{"compound": "orthorhombic VTaK2O6", "space_group": "Amm2, orthorhombic", "system": "-0.75% biaxial strain parallel to (001)", "method": "PET-OMAD-S (machine-learned potential)", "strain energy [meV per atom]": 1.339, "average in-plane normal stress (+ tensile, − compressive) [GPa]": -2.355}